| Formula | Space group | System | Theory | Remark | Result |
|---|---|---|---|---|---|
| SnSiO4 | P21 | - | PBE | - | lattice constant a 5.294 Å; lattice constant b 4.876 Å; lattice constant c 7.739 Å; density 3.504 g/cm³; mean distance to the nearest neighbour 1.745 Å; β of the conventional cell 90.05 ° |
| Al$_{3}$P$_{2}$As | P3m1 | germanium atom occupying an aluminum lattice site ($\mathrm{Ge_{Al}}$) (next to 4 P), substitution level 1/12 | PBE | doubtful: it includes the strain energy of another functional's geometry | substitution energy 1.86 eV |